Calculated properties

rhombohedral CsK2BiF6 [R3, No. 146] by r2SCAN+rVV10 → CBM effective mass 1.15 m_0